Simulation summary

Within r²SCAN, a S atom occupying a N lattice site (S(N)) in Na₅MoNO₄ in Cmcm, No. 63 (substituted fraction x = 1/4) (remark: doubtful: two programs disagree under PBEsol) is found to have a highest spin moment of any atom of 0.511 μB.
LaBiO₃ (lanthanum bismuth oxide) in P2₁/c, No. 14 was studied in r²SCAN, where its Debye temperature from elastic wave velocities equals 195.1 K.